r2SCAN predicts that CsInSn$_2$Se$_6$ (P1, no. 1) has a volume of 33.4 Å³ per atom.

r2SCAN+U gives SrFeSiO$_4$ (Cc, no. 9) a volume of 14.2 Å³ per atom.